Calculations on the reaction O-H* + Ta(NMe2)5 → O-Ta(NMe2)4* + HNMe2 (Ta(NMe2)5 = pentakis(dimethylamido)tantalum) at a full inhibitor layer of bis(dimethylamino)dimethylsilane (bound by SiMe2(NMe2)2 + H* → SiC4H12N* + C2H7N; 0.7 per nm²) on model SiOCH: methylated a-SiO<sub>2</sub>, 2.8 Si-CH<sub>3</sub> nm⁻², 1.4 OH nm⁻² (1.45 nm² cell, gas at 10 Pa) with transition-state theory on optB88-vdW//r2SCAN+rVV10 (remark: not checked against measurements; from a constrained structure, not a true saddle; one patch of a glass that a learned potential made; the slab may have a lower form; with estimated vibrations) yield an E<sub>a</sub>(from adsorbed state, 250 °C) in the Arrhenius rate law of 0.99 eV, a common logarithm of the forward reaction rate coefficient (per second, from the adsorbed state) at 250 °C of 4.3, a log10 of the reverse rate constant in s⁻¹ at 250 °C of 3.2 and a log10 of the reaction probability per impingement at T = 250 °C of -6.4. Calculations on an O atom (bonded to 2 In and 1 Ga; 3.63 Å from the defect) at an O vacancy holding one H (charge +1; as H on metal; the missing O was bonded to 2 In and 2 Ga; nearest metals Ga at 1.8 Å, In at 2.1 Å, Ga at 2.3 Å, In at 2.5 Å and In at 3.6 Å) in amorphous InGaZnO4 (cooled at 270 K/ps) with DFT (r2SCAN) (remark: such values missed their lab check; a learned potential made the glass) yield an electric quadrupole coupling constant C_Q of the O-17 nucleus of 5.07 MHz and a quadrupole asymmetry parameter η of 0.29. With transition-state theory on RPBE with r2SCAN+rVV10's prefactor, we obtain for a single Ru adatom on Mo(110) with Zr in a quarter of its top layer (remark: not checked against measurements; the added element's arrangement is assumed) a hopping rate per path in the easiest direction at 25 °C of 9.1e-12 s⁻¹, a hopping rate per path in the easiest direction at 100 °C of 4.6e-07 s⁻¹, a hopping rate per path in the easiest direction at 250 °C of 0.11 s⁻¹ and a hopping rate per path in the easiest direction at 400 °C of 100 s⁻¹. Calculations on C on the O site next to S on the O site (C<sub>O</sub>–S<sub>O</sub>) in monoclinic HfO<sub>2</sub> (space group P2<sub>1</sub>/c) (charge -2, on the O site with 4 Hf at 2.14 to 2.25 Å and the O site with 3 Hf at 2.04 to 2.14 Å) with DFT (r2SCAN) (remark: such values missed their lab check, which had only other elements; the frozen core may make Hf's shifts 10 to 20% too large) yield an initial-state ΔBE(Hf 4f) vs. defect-free crystal (single atom at r = 1.4 Å from defect center) of -1.23 eV, an initial-state ΔBE(Hf 4f) vs. defect-free crystal (single atom at r = 2.8 Å from defect center) of -0.25 eV, an initial-state ΔBE(Hf 4f) vs. defect-free crystal (single atom at r = 3.0 Å from defect center) of -1.05 eV, an initial-state ΔBE(Hf 4f) vs. defect-free crystal (single atom at r = 3.1 Å from defect center) of -1.01 eV, an initial-state ΔBE(Hf 4f) vs. defect-free crystal (single atom at r = 3.2 Å from defect center) of -0.40 eV and an initial-state ΔBE(Hf 4f) vs. defect-free crystal (single atom at r = 3.6 Å from defect center) of -1.07 eV. With PBEsol on rescaled r2SCAN geometries, we obtain for an unsupported (11-20) film with a thickness of 1.76 nm, made of Ru (space group P6<sub>3</sub>/mmc) (13 atomic layers, 300 K, current along [1-100]) (remark: not checked against measurements; functionals differ widely on its moments) a ballistic conductance per width G/W at -0.2 eV relative to the Fermi level of 16.2 G₀/nm, a ballistic conductance per width G/W at -0.1 eV relative to the Fermi level of 16.3 G₀/nm, a ballistic conductance per width G/W at +0.1 eV relative to the Fermi level of 18.6 G₀/nm and a ballistic conductance per width G/W at +0.2 eV relative to the Fermi level of 19.1 G₀/nm. With RPBE ΔSCF on r2SCAN+rVV10 geometries, we obtain for a surface Co atom (bonded to 7 Si, and to Si of the adsorbate; 0.4 Å below the adsorbate-free surface's top heavy atom) beside reacted SiMe2Cl2 (split into C2H6ClSi (on Co) and Cl (on Co and Si)) on bare CoSi<sub>2</sub>(111) slab whose topmost trilayer is Si–Co–Si (coverage 0.91 per nm²) (remark: its lab check passed, but had no case like this; other products may be lower) a Co 2p3/2 chemical shift referenced to the substrate's own Co 2p3/2 line of 0.01 eV.